DFT-HSE06 gives the (1 1 0) surface of half-Heusler ScNiSb (12.8 Å film) an electron affinity of 3.48 eV.
DFT-r2SCAN gives the (1 1 0) surface of Sb2OS2 (antimony oxysulfide) in Cmc2_1, #36 (14.8 Å film) an electron affinity of 3.98 eV.
GAM gives the (1 0 0) surface of ordered BaS0.2Se0.8 in Immm, #71 (9.2 Å film) an electron affinity of 1.95 eV.
DFT-r2SCAN gives the (11-20) surface of In3GaAsSb3 in R3m, #160 (11.2 Å film) an electron affinity of 4.07 eV.
DFT (LDA) predicts that the (0 1 0) surface of Rb2Se5 in C2/m, #12 (21.2 Å film) has an electron affinity of 3.74 eV.
PBEsol+D3(BJ) predicts that the (001) surface of SrSeO3 in P21/m (6.2 Å film) has an electron affinity of 1.14 eV.
SOGGA predicts that the (0 1 0) surface of beta-UCdO4 (7.1 Å film) has an electron affinity of 4.62 eV.
SCAN+rVV10 predicts that the (10-10) surface of Sr2CdO3 in P-3m1, #164 (15.4 Å film) (remark: doubtful: the cells may differ in a second way, such as a distortion that only some of them made, so their differences needn't come from the stated change) has an electron affinity of 2.03 eV.
DFT-PBEsol gives the (1 1 0) surface of BeCdO2 in I-42d, #122 (8.2 Å film) an electron affinity of 4.28 eV.
DFT-HSE06 predicts that the (1 0 1) surface of Cd2GeSe4 in I-42m, #121 (21.0 Å film) has an electron affinity of 4.17 eV.
v2-sregTM predicts that the (1 1 0) surface of BeSnSb2 in I-42d, #122 (19.2 Å film) has an electron affinity of 4.56 eV.
MS-PBEl gives the (1 0 0) surface of layered antiperovskite Na4OI2 (4.6 Å film) an electron affinity of 1.71 eV.
HSE12s gives the (1 0 0) surface of CsMgBi in P4/nmm, #129 (12.5 Å film) an electron affinity of 2.52 eV.
optPBE-vdW predicts that the (110) surface of Cs2ThH2S4 in P-1 (13.1 Å film) has an electron affinity of 2.32 eV.
DFT (LDA) gives a two-dimensional crystal of MgB2F8 in C2/m, #12 (2 layers) an electron affinity of 2.60 eV.
DFT-HSE06 gives the (110) surface of SrAgBi in F-43m (7.5 Å film) an electron affinity of 3.27 eV.
HLE16 gives the (11-20) surface of K3Cl2I in P-3m1, #164 (11.4 Å film) an electron affinity of 1.56 eV.
DFT-r2SCAN predicts that the (1 0 0) surface of perovskite InCrO3 (10.7 Å film) (remark: not the ground state) has an electron affinity of 4.45 eV.
mBEEF gives the (1 0 0) surface of GaB2As2Sb in Imm2, #44 (7.1 Å film) an electron affinity of 4.49 eV.
DFT-r2SCAN gives the (11-20) surface of LiTaO2 in P6_3/mmc, #194 (4.3 Å film) an electron affinity of 3.09 eV.
DFT-PBEsol predicts that neutral selenium on the tellurium site (SeTe) (site 1 of 4) in a sheet of BiSbTe2Se (20-atom cell) (remark: doubtful) has an electron affinity of 4.78 eV.
TM predicts that a two-dimensional crystal of InGeTe3 in R-3, #148 (1 layer) has an electron affinity of 4.16 eV.
DFT (LDA) gives a sheet of CaOBr in C2/m (3 layers) an electron affinity of 5.16 eV.
DFT-PBEsol gives the (100) surface of Li2BaGeO4 in I-42m (13.4 Å film) an electron affinity of 2.85 eV.